First-principles data

a t-HfO$_2$ (112) slab in vacuum (P42/nmc, 8 cation layers) (Miller indices referred to a 3.6 × 3.6 × 5.2 Å cell, 3 H$_2$O adsorbed per 36 Å² surface cell on each side) was studied in one-shot HSE06 on r²SCAN+rVV10 orbitals and geometries (remark: not checked against measurements; it may have no barrier to the lower form; some molecules are loosely bound and turn easily; sensitive to the arrangement of H; only metastable), where its ionisation energy minus that of the adsorbate-free film (taken from the bulk valence band edge, mean of both sides) equals 0.03 eV.
Within one-shot HSE06 on r²SCAN+rVV10 orbitals and geometries, a vacuum-separated Hf$_{0.5}$Zr$_{0.5}$O$_2$ (111) slab containing 5 cation layers and constructed from the monoclinic structure (space group P21/c) (interleaved Hf and Zr planes, both faces modified with 4 NH-for-O replacement(s) each per 49 Å² cell) (remark: not checked against measurements; sensitive to the arrangement of H) is found to have an ionisation energy minus that of the adsorbate-free film (taken from the bulk valence band edge, mean of both sides) of -1.63 eV.
Within one-shot HSE06 on r²SCAN+rVV10 orbitals and geometries, a vacuum-separated ZrO$_2$ (001) slab containing 6 cation layers and constructed from the monoclinic structure (space group P21/c) (3 H$_2$O adsorbed on each surface per 27 Å² cell) (remark: not checked against measurements; some molecules are loosely bound and turn easily; sensitive to the arrangement of H) is found to have an ionisation energy minus that of the adsorbate-free film (taken from the bulk valence band edge, mean of both sides) of -1.01 eV.